DFT results

compound & space group & functional & L* & CIELAB a* & b* (CIELAB color) & C*ab \\
\hline
Rb₂AcTa₂O₇ & I4/mmm & r²SCAN & 31 & -6 & -6 & 8 \\
MnNi₂Rh & I-4m2 & r²SCAN & 85 & 0.00 & 0.00 & 0.00 \\
MgZn2-type GdOs₂ & - & r²SCAN & 82 & 2 & 3 & 4 \\
ordered Zr₀.₅Ti₂.₅Ru₂ & P4/mmm & r²SCAN & 81 & 1 & -1 & 2 \\
Zn₁₃In & Fm-3c & r²SCAN & 91 & 0.00 & -1 & 1 \\
Sr₂LaMn₂O₇ & I4/mmm & r²SCAN+U & 42 & 5 & 2 & 5 \\
ReBe2 & P63/mmc & r²SCAN & 82 & -2 & 7 & 7 \\
BaSr₃Ni & Pm-3m & r²SCAN & 76 & -2 & -4 & 5 \\